Simulation summary

DFT (LDA) predicts that Nb₄Zn₃In₆Si₃ (space group No. 25) (remark: doubtful: it includes the strain energy of another functional's geometry) has an energy of formation of -0.07 eV/atom.

BLYP predicts that PbSi₄C₅ (space group No. 119) has a mean electron mass of 0.35 m_e.

DFT-PBEsol predicts that Co₉PtNi₂ (space group No. 123) (+3% (001) biaxial strain) has a volume of 11.0 Å³/atom.

DFT-PBE gives PtNi₂TeO₆ (space group No. 146) (-2.4% strain along the [11-20] axis, no transverse cell relaxation) a mean distance to the nearest neighbour of 2.047 Å, a shortest distance from Ni to its first shell of neighbours of 2.022 Å and a longest distance from Ni to its first shell of neighbours of 2.129 Å.